First-principles data

compound	symmetry	case	method	mean Al–O distance (defect Al to 2 O neighbours) [angstrom]
cubic yttria	Ia$\bar{3}$, No. 206	Ge–Al defect pair ($\mathrm{Ge_{Y}}$–$\mathrm{Al_{Y}}$), charge +1, C1 symmetry	HSE06 at r²SCAN's lattice	1.852